Simulation summary

Formula, Space group, Method, Result
Sc3Pt2Zn9, Immm, DFT (r2SCAN), "plasma frequency 3.69 eV; root mean square (RMS) electron velocity on the Fermi surface 4.43 ×10⁵ m/s; resistivity–mean free path product (ρλ) 17.4 ×10⁻¹⁶ Ω m²; ħω_p,min 2.78 eV; maximum plasma frequency 4.76 eV; ρλ product along the best axis 11.1 ×10⁻¹⁶ Ω m²"
AgAu5Zn6, Immm, DFT (r2SCAN), "plasma frequency 8.35 eV; root mean square (RMS) electron velocity on the Fermi surface 13.4 ×10⁵ m/s; resistivity–mean free path product (ρλ) 9.75 ×10⁻¹⁶ Ω m²; ħω_p,min 8.12 eV; maximum plasma frequency 8.52 eV; ρλ product along the best axis 9.46 ×10⁻¹⁶ Ω m²"
URh6Pb, P4/mmm, DFT (r2SCAN), "plasma frequency 4.15 eV; root mean square (RMS) electron velocity on the Fermi surface 3.71 ×10⁵ m/s; resistivity–mean free path product (ρλ) 11.0 ×10⁻¹⁶ Ω m²; ħω_p,min 4.14 eV; maximum plasma frequency 4.15 eV; ρλ product along the best axis 11.0 ×10⁻¹⁶ Ω m²"
Ba6Bi2ON, Fm-3m, r2SCAN+rVV10, plasma frequency 2.55 eV; root mean square (RMS) electron velocity on the Fermi surface 4.83 ×10⁵ m/s; resistivity–mean free path product (ρλ) 37.0 ×10⁻¹⁶ Ω m²
VCo9Al2, P4/mmm, DFT (r2SCAN), "plasma frequency 3.30 eV; root mean square (RMS) electron velocity on the Fermi surface 2.62 ×10⁵ m/s; resistivity–mean free path product (ρλ) 14.4 ×10⁻¹⁶ Ω m²; ħω_p,min 2.26 eV; maximum plasma frequency 3.71 eV; ρλ product along the best axis 11.6 ×10⁻¹⁶ Ω m²"
SrCaIr2, Amm2, DFT (r2SCAN), "plasma frequency 3.41 eV; root mean square (RMS) electron velocity on the Fermi surface 5.13 ×10⁵ m/s; resistivity–mean free path product (ρλ) 22.0 ×10⁻¹⁶ Ω m²; ħω_p,min 2.81 eV; maximum plasma frequency 4.00 eV; ρλ product along the best axis 16.4 ×10⁻¹⁶ Ω m²"
La4SiAsTe2, P2/m, r2SCAN+rVV10, "plasma frequency 3.08 eV; root mean square (RMS) electron velocity on the Fermi surface 6.22 ×10⁵ m/s; resistivity–mean free path product (ρλ) 32.3 ×10⁻¹⁶ Ω m²; ħω_p,min 2.92 eV; maximum plasma frequency 3.19 eV; ρλ product along the best axis 30.9 ×10⁻¹⁶ Ω m²"
LaIrIn4, Cmcm, DFT (r2SCAN), "plasma frequency 4.16 eV; root mean square (RMS) electron velocity on the Fermi surface 6.78 ×10⁵ m/s; resistivity–mean free path product (ρλ) 20.3 ×10⁻¹⁶ Ω m²; ħω_p,min 3.02 eV; maximum plasma frequency 5.06 eV; ρλ product along the best axis 13.5 ×10⁻¹⁶ Ω m²"
Ba2GaAl7, P-4m2, DFT (r2SCAN), "plasma frequency 3.56 eV; root mean square (RMS) electron velocity on the Fermi surface 7.18 ×10⁵ m/s; resistivity–mean free path product (ρλ) 30.0 ×10⁻¹⁶ Ω m²; ħω_p,min 1.92 eV; maximum plasma frequency 4.14 eV; ρλ product along the best axis 22.8 ×10⁻¹⁶ Ω m²"
CaPdAl4, Cmcm, DFT (r2SCAN), "plasma frequency 5.36 eV; root mean square (RMS) electron velocity on the Fermi surface 8.40 ×10⁵ m/s; resistivity–mean free path product (ρλ) 15.0 ×10⁻¹⁶ Ω m²; ħω_p,min 3.91 eV; maximum plasma frequency 6.33 eV; ρλ product along the best axis 10.9 ×10⁻¹⁶ Ω m²"
Zr2CuZn3, Pmm2, DFT (r2SCAN), "plasma frequency 3.91 eV; root mean square (RMS) electron velocity on the Fermi surface 3.72 ×10⁵ m/s; resistivity–mean free path product (ρλ) 12.7 ×10⁻¹⁶ Ω m²; ħω_p,min 2.94 eV; maximum plasma frequency 4.97 eV; ρλ product along the best axis 7.98 ×10⁻¹⁶ Ω m²"
SrCu3S3, R-3, DFT (r2SCAN), "plasma frequency 2.25 eV; root mean square (RMS) electron velocity on the Fermi surface 2.48 ×10⁵ m/s; resistivity–mean free path product (ρλ) 26.1 ×10⁻¹⁶ Ω m²; ħω_p,min 1.21 eV; maximum plasma frequency 2.62 eV; ρλ product along the best axis 19.5 ×10⁻¹⁶ Ω m²"
BaCaAu4, P6/mmm, DFT (r2SCAN), "plasma frequency 4.48 eV; root mean square (RMS) electron velocity on the Fermi surface 8.15 ×10⁵ m/s; resistivity–mean free path product (ρλ) 20.8 ×10⁻¹⁶ Ω m²; ħω_p,min 3.07 eV; maximum plasma frequency 5.04 eV; ρλ product along the best axis 16.7 ×10⁻¹⁶ Ω m²"
Hf4MnZn3, P4/mmm, DFT (r2SCAN), "plasma frequency 2.65 eV; root mean square (RMS) electron velocity on the Fermi surface 3.61 ×10⁵ m/s; resistivity–mean free path product (ρλ) 26.9 ×10⁻¹⁶ Ω m²; ħω_p,min 1.22 eV; maximum plasma frequency 3.13 eV; ρλ product along the best axis 19.5 ×10⁻¹⁶ Ω m²"
BaMgTl, P4/nmm, DFT (r2SCAN), "plasma frequency 3.30 eV; root mean square (RMS) electron velocity on the Fermi surface 4.77 ×10⁵ m/s; resistivity–mean free path product (ρλ) 22.8 ×10⁻¹⁶ Ω m²; ħω_p,min 1.13 eV; maximum plasma frequency 3.96 eV; ρλ product along the best axis 15.8 ×10⁻¹⁶ Ω m²"
CuSnTe2, P2/m, r2SCAN+rVV10, "plasma frequency 2.57 eV; root mean square (RMS) electron velocity on the Fermi surface 5.28 ×10⁵ m/s; resistivity–mean free path product (ρλ) 42.8 ×10⁻¹⁶ Ω m²; ħω_p,min 2.04 eV; maximum plasma frequency 3.10 eV; ρλ product along the best axis 32.4 ×10⁻¹⁶ Ω m²"
SrCaCu4, Immm, DFT (r2SCAN), "plasma frequency 5.27 eV; root mean square (RMS) electron velocity on the Fermi surface 7.69 ×10⁵ m/s; resistivity–mean free path product (ρλ) 14.1 ×10⁻¹⁶ Ω m²; ħω_p,min 4.39 eV; maximum plasma frequency 5.71 eV; ρλ product along the best axis 12.1 ×10⁻¹⁶ Ω m²"
BaPrMn2O6, P4/mmm, r2SCAN+U, "plasma frequency 3.54 eV; root mean square (RMS) electron velocity on the Fermi surface 7.82 ×10⁵ m/s; resistivity–mean free path product (ρλ) 30.6 ×10⁻¹⁶ Ω m²; ħω_p,min 3.53 eV; maximum plasma frequency 3.57 eV; ρλ product along the best axis 30.4 ×10⁻¹⁶ Ω m²"
V2Ru3Ge, Cmmm, DFT (r2SCAN), "plasma frequency 2.71 eV; root mean square (RMS) electron velocity on the Fermi surface 2.88 ×10⁵ m/s; resistivity–mean free path product (ρλ) 20.1 ×10⁻¹⁶ Ω m²; ħω_p,min 2.15 eV; maximum plasma frequency 3.24 eV; ρλ product along the best axis 14.3 ×10⁻¹⁶ Ω m²"
Fe4RuIr3, I4/mmm, DFT (r2SCAN), "plasma frequency 3.37 eV; root mean square (RMS) electron velocity on the Fermi surface 4.43 ×10⁵ m/s; resistivity–mean free path product (ρλ) 19.8 ×10⁻¹⁶ Ω m²; ħω_p,min 3.03 eV; maximum plasma frequency 3.53 eV; ρλ product along the best axis 18.0 ×10⁻¹⁶ Ω m²"
BaCa2Pd9, R-3m, DFT (r2SCAN), "plasma frequency 2.76 eV; root mean square (RMS) electron velocity on the Fermi surface 2.59 ×10⁵ m/s; resistivity–mean free path product (ρλ) 19.2 ×10⁻¹⁶ Ω m²; ħω_p,min 2.05 eV; maximum plasma frequency 3.06 eV; ρλ product along the best axis 15.4 ×10⁻¹⁶ Ω m²"
Y2PdCuAl4, Amm2, DFT (r2SCAN), "plasma frequency 3.28 eV; root mean square (RMS) electron velocity on the Fermi surface 5.54 ×10⁵ m/s; resistivity–mean free path product (ρλ) 26.3 ×10⁻¹⁶ Ω m²; ħω_p,min 2.27 eV; maximum plasma frequency 3.92 eV; ρλ product along the best axis 18.5 ×10⁻¹⁶ Ω m²"
LaAu3, Fm-3m, DFT (r2SCAN), plasma frequency 4.80 eV; root mean square (RMS) electron velocity on the Fermi surface 9.01 ×10⁵ m/s; resistivity–mean free path product (ρλ) 19.6 ×10⁻¹⁶ Ω m²
Sc6Rh2Ag, Immm, DFT (r2SCAN), "plasma frequency 1.58 eV; root mean square (RMS) electron velocity on the Fermi surface 1.38 ×10⁵ m/s; resistivity–mean free path product (ρλ) 29.7 ×10⁻¹⁶ Ω m²; ħω_p,min 1.32 eV; maximum plasma frequency 1.76 eV; ρλ product along the best axis 25.4 ×10⁻¹⁶ Ω m²"